Calculated properties

BaSrP4O12 (P2/m), +1.5% shear strain between [100] and [010] by DFT (PBE) => computed energy band gap 5.28 eV